{"formula": "SnPbS4", "sg": "P21/c", "xc": "PBEsol", "remark": "doubtful: the cell and its end members may not have kept one structure", "formation energy referenced to the Pa-3 phases of PbS2 and SnS2 [meV atom⁻¹]": -1.798}
{"formula": "rhombohedral SnPb3S8", "sg": "#148", "xc": "OFR2", "remark": "doubtful: the cell and its end members may not have kept one structure", "formation energy referenced to the Pa-3 phases of PbS2 and SnS2 [meV atom⁻¹]": -0.856}